First-principles data

ordered GeS0.25Se0.5Te0.25 [Pm], ε_[010] = -3%, uniaxial; rev-vdW-DF2; theoretical energy band gap 0.53 eV
Zr3S2Se4 [P-3m1]; rev-vdW-DF2 (remark: doubtful: it includes the strain energy of another functional's geometry); formation energy from the elements -1.50 eV per atom
ordered In0.875Al0.125P0.375Sb0.625 [P3m1]; PBEsol; average volume per atom 30.0 Å3/atom
HgFeAl4Se8 [F-43m], +2.25% biaxial strain in the (001) plane, other dimensions held; PBEsol; average distance from each atom to its closest neighbor 2.537 angstrom; shortest Hg–neighbor distance in the first coordination shell 2.616 angstrom; longest Hg bond length in the first coordination shell 2.616 angstrom